DFT results

Ni20CsN4 (P4/mmm, tetragonal)
functional: r2SCAN
remark: the magnetic order is undecided
magnetization M: 0.34 Bohr magnetons per atom

ZrFeN2 (R-3m, rhombohedral)
functional: r2SCAN
magnetization M: 0.00 Bohr magnetons per atom

Ta4SeS (P4/nmm, tetragonal)
functional: r²SCAN+D4
formation energy per atom: -0.61 eV atom⁻¹

ZnBeSe2 (Pna21), (320) surface
functional: r2SCAN
surface formation energy: 0.42 J m⁻²